Al5 Ga2 Ir1 O12 (#2) by hybrid DFT (HSE06) => minimum direct CB1–CB2 splitting near the CBM (HSE06, up to 5 eV) 0.49 eV
kotoite-type Cd$_3$(BO$_3$)$_2$, carriers: electrons by hybrid DFT (HSE06) => minimum direct CB1–CB2 splitting near the CBM (HSE06, up to 5 eV) 1.88 eV
ordered Ga$_{1.5}$Al$_{0.5}$TaSbO$_8$ (#3), carriers: electrons by hybrid DFT (HSE06) => minimum direct CB1–CB2 splitting near the CBM (HSE06, up to 5 eV) 0.41 eV
As1 Lu1 O4 (#141) by hybrid DFT (HSE06) => minimum direct CB1–CB2 splitting near the CBM (HSE06, up to 5 eV) 2.19 eV
Ga2 O8 Sb1 Ta1 (#13) by hybrid DFT (HSE06) => minimum direct CB1–CB2 splitting near the CBM (HSE06, up to 5 eV) 0.00 eV
ordered BaGe$_{1.25}$Si$_{0.75}$O$_5$ (#1), carriers: electrons by hybrid DFT (HSE06) => minimum direct CB1–CB2 splitting near the CBM (HSE06, up to 5 eV) 0.74 eV
C4 Mg1 Sr1 (#134) by hybrid DFT (HSE06) => minimum direct CB1–CB2 splitting near the CBM (HSE06, up to 5 eV) 0.12 eV
P2 S3 Si3 (#225), carriers: electrons by hybrid DFT (HSE06) => minimum direct CB1–CB2 splitting near the CBM (HSE06, up to 5 eV) 0.00 eV
SrCa2CdO4 (R-3m) by hybrid DFT (HSE06) => minimum direct CB1–CB2 splitting near the CBM (HSE06, up to 5 eV) 2.27 eV
ordered BaGe$_{1.5}$Si$_{0.5}$O$_5$ (#7) by hybrid DFT (HSE06) => minimum direct CB1–CB2 splitting near the CBM (HSE06, up to 5 eV) 0.86 eV
Hf1 Mg1 O3 (#161) by hybrid DFT (HSE06) => minimum direct CB1–CB2 splitting near the CBM (HSE06, up to 5 eV) 0.22 eV
Ge2 O6 Te1 (#157) by hybrid DFT (HSE06) => minimum direct CB1–CB2 splitting near the CBM (HSE06, up to 5 eV) 0.48 eV
Ga4Al2O9 (C2/m), carriers: electrons by hybrid DFT (HSE06) => minimum direct CB1–CB2 splitting near the CBM (HSE06, up to 5 eV) 0.82 eV
O4 Po1 Te1 (#46) by hybrid DFT (HSE06) => minimum direct CB1–CB2 splitting near the CBM (HSE06, up to 5 eV) 0.17 eV
Ge1 O8 Te3 (#206), carriers: electrons by hybrid DFT (HSE06) => minimum direct CB1–CB2 splitting near the CBM (HSE06, up to 5 eV) 0.06 eV
O1 Se3 Te1 (#1) by hybrid DFT (HSE06) => minimum direct CB1–CB2 splitting near the CBM (HSE06, up to 5 eV) 0.24 eV